First-principles data

1. SrFeAs₂O₈ (C2/m, No. 12): r²SCAN+U number of 2p electrons per oxygen atom in filled states 5.0, VBM-referenced center of mass of the occupied O 2p partial DOS -2.37 eV
2. Sc₆CP₃ (P2₁/c, No. 14): DFT (r2SCAN) formation enthalpy -1.17 eV atom⁻¹